Formula & Case & Functional & Remark & Transition level above valence band of Si0.75Ge0.25 (+2/0) [eV] & Transition level below conduction band of Si0.75Ge0.25 (+2/0) [eV] & Transition level above valence band of Si (+2/0) [eV] & Transition level below conduction band of Si (+2/0) [eV] & Transition level above valence band of Si0.75Ge0.25 (+1/0) [eV] & Transition level below conduction band of Si0.75Ge0.25 (+1/0) [eV] \\
\hline
Si vacancy (V_Si) near the interface of a coherent Si$_{0.75}$Ge$_{0.25}$ film on Si(001) & in Si$_{0.75}$Ge$_{0.25}$, 4.8 Å from interface 1, bonded to 4 Si atoms & HSE06 hybrid DFT & one site in one model; one charge is only metastable; the defect moves or rebonds away from this site; includes a wider rearrangement of the stack; this method missed its lab check & -0.20 & 1.11 & 0.07 & 1.06 & -0.21 & 1.13 \\